HISS predicts that a (10-10)-oriented slab of CrTaGe (ca. 12 Å thick, in the ordered crystal's own setting, outermost Ta sites occupied by W) has a net magnetic moment μ of 0.49 μB per atom.

HSE06 gives the (110) surface of RuFeIr4 (Pmmm) (6.5 Å film) a net magnetic moment μ of 0.61 μB per atom.

LDA gives tetragonal PtCoIr<sub>2</sub> (P4mm) (remark: doubtful) a net magnetic moment μ of 0.29 μB per atom.

PBEsol gives the (100) surface of MnAu3 (I4/mmm) (8.0 Å film) a net magnetic moment μ of 1.07 μB per atom.

r2SCAN gives the (100) facet of tetragonal TmFe₂Si₂ (I4/mmm) (d_slab = 3.9 Å) a net magnetic moment μ of 1.22 μB per atom.

HSE06 gives the (101) surface of Fe2PtPdNi2 (P4/mmm) (7.7 Å film) a net magnetic moment μ of 1.54 μB per atom.

PBEsol gives a (001)-oriented slab of NiWSi (ca. 10 Å thick, in the ordered crystal's own setting, outermost W sites occupied by Co) a net magnetic moment μ of 0.13 μB per atom.

r2SCAN gives a (010) film of Ag2Cu2TeO6 (about 9 Å thick (on the ordered crystal's own axes), with Zn for the outermost Cu) a net magnetic moment μ of 0.09 μB per atom.